| Compound | System | Functional | Remark | Dissociation energy at 0 K [eV] |
|---|---|---|---|---|
| gas-phase dissociation Te(SiMe3)Cl⁺ → TeCl⁺ + SiMe3 | - | ωB97M-V//ωB97X-D3(BJ) | not checked against measurements | 3.90 |
| gas-phase dissociation GeMeBr3⁻ → GeMeBr2 + Br⁻ | - | ωB97M-V//ωB97X-D3(BJ) | not checked against measurements | 1.63 |
| gas-phase dissociation MoCp2Cl2⁻ (in loosely held pieces) → MoCpCl2⁻ + Cp | - | ωB97M-V//ωB97X-D3(BJ) | not checked against measurements | 2.48 |
| the gas-phase dissociation SiH(OMe)⁺ → SiH⁺ + OCH3 | - | ωB97M-V//ωB97X-D3(BJ) | not checked against measurements | 3.96 |
| TaCl4⁻ formation by gas-phase elimination of atomic F from TaFCl4⁻ | - | ωB97M-V//ωB97X-D3(BJ) | not checked against measurements; a ground state's spin is unsure | 5.99 |
| gas-phase dissociation SnH2(NMe2)2⁺ → SnH(NMe2)2⁺ + H | - | ωB97M-V//ωB97X-D3(BJ) | not checked against measurements | 2.09 |
| gas-phase dissociation Si(nPr)(OMe)3⁺ → Si(OMe)3 + nPr⁺ (rearranged) | - | ωB97M-V//ωB97X-D3(BJ) | not checked against measurements | 2.23 |
| gas-phase dissociation GeMe3(vinyl)⁺ → GeMe2(vinyl) + CH3⁺ | - | ωB97M-V//ωB97X-D3(BJ) | not checked against measurements | 4.19 |
| gas-phase dissociation GeCl3(OtBu)⁻ → GeCl3 + OtBu⁻ | - | ωB97M-V//ωB97X-D3(BJ) | not checked against measurements | 3.48 |
| the gas-phase dissociation GaHBr⁻ → GaBr⁻ + H | - | ωB97M-V//ωB97X-D3(BJ) | not checked against measurements | 2.75 |
| gas-phase reaction CH2CN⁻ → CHCN + H⁻ | parent molecule: cyanomethyl radical | ωB97M-V//ωB97X-D3(BJ) | not checked against measurements | 5.18 |
| the gas-phase dissociation GaEtCl⁺ → GaCl + C2H5⁺ | - | ωB97M-V//ωB97X-D3(BJ) | not checked against measurements | 1.78 |
| gas-phase dissociation RuCpH⁺ → RuCp⁺ + H | - | ωB97M-V//ωB97X-D3(BJ) | not checked against measurements | 1.79 |
| dissociation of gaseous Ge(O)H2⁺ into isomerized Ge(O)H⁺ and atomic H | - | ωB97M-V//ωB97X-D3(BJ) | not checked against measurements; unsure, as CCSD(T) disagrees; the ion is at best metastable | -1.45 |
| the gas-phase dissociation GaCl2(AsH3)⁺ → GaCl(AsH3) + Cl⁺ | - | ωB97M-V//ωB97X-D3(BJ) | not checked against measurements | 8.41 |
| gas-phase dissociation TiCpCl2⁻ → TiCpCl⁻ + Cl | - | ωB97M-V//ωB97X-D3(BJ) | not checked against measurements; a ground state's spin is unsure | 5.45 |
| gas-phase reaction SiFClBr⁻ → SiClBr + F⁻ | - | ωB97M-V//ωB97X-D3(BJ) | not checked against measurements | 4.16 |
| F⁺ formation from FeF⁺ by Fe loss in the gas phase | - | ωB97M-V//ωB97X-D3(BJ) | not checked against measurements | 13.85 |
| gas-phase reaction SiOCl2⁻ → SiCl2 + O⁻ | - | ωB97M-V//ωB97X-D3(BJ) | not checked against measurements | 5.63 |
| gas-phase dissociation Me2CO⁺ → CH3C(O)CH2⁺ (rearranged) + H | parent molecule: acetone | ωB97M-V//ωB97X-D3(BJ) | not checked against measurements | 1.27 |
| gas-phase dissociation SiMe3(NMe2)⁺ → SiMe3 + NMe2⁺ | - | ωB97M-V//ωB97X-D3(BJ) | not checked against measurements; a ground state's spin is unsure; the ion is taken intact, though it has a lower isomer | 5.43 |
| gas-phase unimolecular decomposition of the TiOCl2 cation to TiCl2 + O⁺ | - | ωB97M-V//ωB97X-D3(BJ) | not checked against measurements | 8.94 |
| gas-phase dissociation SnCl2(NEtMe)⁻ → SnCl2⁻ + NEtMe | - | ωB97M-V//ωB97X-D3(BJ) | not checked against measurements | 2.52 |
| the gas-phase dissociation Sn(OEt)⁻ → Sn + OEt⁻ | - | ωB97M-V//ωB97X-D3(BJ) | not checked against measurements; an atom's spin-orbit lowering may be too small | 2.44 |
| the gas-phase dissociation Si(CH2SiMe3)F3⁻ → Si(CH2SiMe3)F2⁻ + F | - | ωB97M-V//ωB97X-D3(BJ) | not checked against measurements; the ion is at best metastable; a dipole-bound anion wouldn't show in this basis | 4.37 |
| gas-phase elimination of atomic chlorine from WClBr⁺ yielding WBr⁺ | - | ωB97M-V//ωB97X-D3(BJ) | not checked against measurements | 4.37 |
| the gas-phase dissociation Ga(C5Me5)⁺ → Ga + C5Me5⁺ | - | ωB97M-V//ωB97X-D3(BJ) | not checked against measurements; a structure keeps a stray imaginary mode | 3.02 |
| Ir(CO)3⁻ formation by gas-phase elimination of atomic I from IrI(CO)3⁻ | - | ωB97M-V//ωB97X-D3(BJ) | not checked against measurements | 2.24 |
| the gas-phase dissociation Ti(OtBu)⁻ → Ti⁻ + OtBu | - | ωB97M-V//ωB97X-D3(BJ) | not checked against measurements; unsure, as CCSD(T) disagrees | 4.66 |
| gas-phase dissociation SnMe3(dmae)⁺ → SnMe3 + dmae⁺ (rearranged) | dmae: 2-dimethylaminoethoxo | ωB97M-V//ωB97X-D3(BJ) | not checked against measurements | 1.27 |
| the gas-phase dissociation Te(CF3)Cl⁺ → Te(CF3) + Cl⁺ | - | ωB97M-V//ωB97X-D3(BJ) | not checked against measurements | 6.44 |
| gas-phase dissociation Ru(C2Me2)(CO)3⁺ → Ru(C2Me2)(CO)2 + CO⁺ | C2Me2: 2-butyne | ωB97M-V//ωB97X-D3(BJ) | not checked against measurements; far from the other functionals | 8.60 |